As measured, CuCl (F-43m) has a hole mass of 1.8 m_e (from exciton reduced and total masses, exciton spectroscopy). r2SCAN+rVV10, averaged at 300 K gives zinc-blende CuCl (F-43m) a mean hole mass of 1.67 mₑ. r2SCAN, averaged at 300 K gives Tl2Ti2O5 (C2/m) a mean hole mass of 1.86 mₑ.